Simulation summary

## TaWSi [P-62m]
LAK results
density of states within about 0.2 eV of the Fermi energy: 0.282 states/eV per atom

## Sc2InS [R-3m], +1.5% uniaxial strain along [1-100]
r2SCAN+D3(BJ)-ATM results
density of states within about 0.2 eV of the Fermi energy: 0.482 states/eV per atom
⟨vF⟩: 4.043 10⁵ m/s
strain-induced change in total energy: 1.446 meV/atom
stress along the uniaxial loading direction (positive for tension): 1.432 GPa